DFT results

At the AM05 level, a P substitutional on Se (P_Se) (3-fold site) in a sheet of PtTa2S2Se4 (12.5% P) (remark: doubtful) shows an electron work function of 5.53 eV.
At the HSE level, a neutral Au-on-La antisite (14-fold site) in La5Pd2Au (I4/mcm) (32-atom cell) shows a density of electronic states g(E) within roughly 0.4 eV on either side of the Fermi level of 0.899 states/eV per atom.
According to LDA, Sn2TiO4 (P42/mbc, No. 135) (remark: doubtful: it includes the strain energy of another functional's geometry) has a ΔE_f of -2.38 eV atom⁻¹.
According to MEAM (force field), MnCo2 (Cmcm, No. 63) has a volume per atom of 11.2 A^3/atom.
According to r²SCAN, WSi5C5N (P1, No. 1) (far pair) has a density of electronic states g(E) within roughly 0.4 eV on either side of the Fermi level of 0.422 states/eV per atom.
According to EAM (force field), the (110) surface of MgZr3Ti2 (P4/mmm) (6.4 Å film) has a γ_surf of 1.43 J/m^2.
According to optB88-vdW, Ti2AlN (P63/mmc) has a density of electronic states g(E) within roughly 0.4 eV on either side of the Fermi level of 0.449 states/eV per atom.
At the r²SCAN level, a Ga substitutional on Ni (Ga_Ni) (next to 4 Ni, 4 Pd and 4 Pt) in FePtPd2Ni4 (Pmmm, No. 47) (1 in 16) shows a ΔE_sub of -1.29 eV.
According to GGA-PBEsol, Cu2InSeS2(010) surface (Cc, No. 9) (11.6 Å film) has an electron work function of 5.48 eV.
At the MACE-MPA-0 (machine-learned potential) level, Sn4S5 (I4/m, No. 87) shows a volume per atom of 24.8 A^3/atom.
According to r²SCAN+rVV10, Cl substituting for O (next to 1 Ru) in layered perovskite Sr2RuO4 (I4/mmm) (1 in 20) has a ΔE_sub of 1.22 eV.
According to GGA-PBEsol, the neutral Sn vacancy (V_Sn) in Pd9AgSn2 (P4/mmm, No. 123) (24-atom cell, from the pure elements) has a ΔE_f of 3.74 eV.
According to AM05, the neutral Se vacancy (V_Se) (site 1 of 2) in MnSe (R-3m, No. 166) (24-atom cell) (remark: not the ground state) has a density of electronic states g(E) within roughly 0.4 eV on either side of the Fermi level of 0.840 states/eV per atom, a spin polarization P close to the Fermi level of -11.88 %, a net spin magnetic moment per cell of 44.52 μ_B and a maximum spin magnetic moment on a single atom of 3.818 μ_B.
At the HSE03 level, RbNbAsO5Cl(100) surface (P4/nmm, No. 129) (6.7 Å film) shows an E_vac − E_VBM of 7.86 eV.
According to r²SCAN+SOC, Sc4RhPd3(110) surface (P4/mmm, No. 123) (11.3 Å film) (remark: doubtful: it includes the strain energy of another functional's geometry) has a γ_surf of 1.35 J/m^2.
According to HSE, MgZr3Co2(101) surface (P4/mmm, No. 123) (11.8 Å film) has a calculated band-gap energy of 0.00 eV.
According to SG4, the neutral Zr vacancy (V_Zr) (next to 12 Al, 3 Y and 1 Zr) in YZr3Al8 (R3m, No. 160) (36-atom cell) has a density of electronic states g(E) within roughly 0.4 eV on either side of the Fermi level of 0.355 states/eV per atom.
At the SevenNet-0 (machine-learned potential) level, Mn substituting for Mg in MgRu2Ge2 (I4/mmm) (1 in 5) shows a ΔE_sub of 1.57 eV.
At the HSE level, the (010) surface of WMo (Amm2) (4.4 Å film) shows a calculated band-gap energy of 0.00 eV.
According to MEAM (force field), the (001) surface of Pd2Al (Pnma) (3.9 Å film) has a γ_surf of 1.61 J/m^2.
At the GGA-PBEsol level, TaPt2Se3Te3 (Cm, No. 8) (remark: without LO-TO splitting) shows a highest optical phonon frequency at Γ of 250 cm-1.
According to r²SCAN, Ba2SrMnS5O (I4mm, No. 107) has a density of electronic states g(E) within roughly 0.4 eV on either side of the Fermi level of 0.554 states/eV per atom, a spin polarization P close to the Fermi level of 35.40 % and a maximum spin magnetic moment on a single atom of 2.680 μ_B.
According to HSE, a Br substitutional on N (Br_N) in Al6C3N2 (R-3m, No. 166) (1 in 8) (remark: doubtful: the cell isn't fully relaxed) has a ΔE_sub of 5.76 eV.
At the r²SCAN level, Pt4SSe4Te3 (Cm, No. 8) shows a density of electronic states g(E) within roughly 0.4 eV on either side of the Fermi level of 0.263 states/eV per atom.
According to PBEsol+DMFT, a Nb substitutional on Ta (Nb_Ta) in TaMn2Ga (Fm-3m, No. 225) (1 in 8) has a largest paramagnetic-state d-shell local moment at long times of 1.402 μ_B and a max. d-shell μ_inst of 2.402 μ_B.
At the LDA level, the (100) surface of Nb2Ir2In (P4/mbm) (7.7 Å film) shows a density of electronic states g(E) within roughly 0.2 eV on either side of the Fermi level of 0.917 states/eV per atom.
According to GGA-PBEsol, ScRu2Ge2 (I4/mmm, No. 139) has a C33 of 226.9 GPa, a C44 of 33.15 GPa and a Poisson's ratio (Voigt–Reuss–Hill average) of 0.371.
According to vdW-DF-C09, the (110) surface of Ca2Ti3O8 (C2/m) (15.7 Å film) has an E_vac − E_VBM of 5.95 eV.
At the HISS level, Sn2Ge3 (Cm, No. 8) shows a density of electronic states g(E) within roughly 0.4 eV on either side of the Fermi level of 0.020 states/eV per atom.
At the HSE level, LaCuS2(100) surface (Pnma, No. 62) (21.5 Å film) shows an E_vac − E_CBM of 3.08 eV.
According to PET-MAD-S 1.6 (machine-learned potential), TaMo2N3 (P-31m, No. 162) has a lowest Γ-point phonon frequency excluding acoustic modes (imaginary reported as negative) of 113.0 cm-1.
According to HSE, a substitutional Si dopant (Si_Ag) (site 1 of 2) in 4H-Ag (1 in 36) has a density of electronic states g(E) within roughly 0.4 eV on either side of the Fermi level of 0.236 states/eV per atom.